Calculated properties

At the r²SCAN level, scandium antimonide (Sc5Sb) in Cmmm (lattice fixed to that of Ti5Sb) shows a calculated band gap of 0.00 eV. According to r2SCAN+D3(BJ)-ATM, zirconium titanium nitride (ZrTiN2) in Cm has a calculated band gap of 0.00 eV. At the PET-MAD-S 1.6 (machine-learned potential) level, LaGaSbBi in C2221 shows a bulk modulus of 51 GPa. At the GGA-PBEsol level, the V-Au compound VAu in P4/mmm shows a lowest optical phonon at the zone centre (negative if imaginary) of 160.1 cm⁻¹. According to r2SCAN+D3(BJ), InGa2TeSe2 in P3m1 (at 2 GPa) has a volume of 26.4 Å³/atom. According to BLYP, strontium niobium selenide (SrNbSe3) in Pm-3m has a density of states within about 0.2 eV of the Fermi level of 0.397 states/eV per atom. At the GGA-PBEsol level, Zr3Pt2NiGe3 in P3m1 (-0.5% biaxial strain in the (11-20) plane) shows a volume of 18.2 Å³/atom. According to GGA-PBEsol, lead tin sulfide (Pb2SnS3) in Pmmn has a formation energy of -0.52 eV/atom. According to PET-MAD-S 1.6 (machine-learned potential), Pb3GeSe4 in C2/m (remark: doubtful: it includes the strain energy of another functional's geometry) has a formation energy of -0.39 eV/atom. According to r2SCAN+rVV10, Ge3Bi2Te6 in R-3m has a lattice constant a of 4.285 Å, a lattice constant c of 62.91 Å, a density of 6.981 g/cm³, a mean distance to the nearest neighbour of 3.000 Å, a shortest distance from Te to its first shell of neighbours of 2.969 Å and a longest distance from Te to its first shell of neighbours of 3.267 Å. Experiment gives Ge3Bi2Te6 (R-3m) a = 4.268 Å (trigonal) and a density of 7.15 g/cm³ (hexagonal, experimental density). According to r2SCAN+SOC, Fr3HCl2 in P-3m1 has a mean electron effective mass of 0.44 m_e. According to optB88-vdW, the Ti-Cu-Al compound Ti2CuAl in Pmmm has a formation energy of -0.24 eV/atom.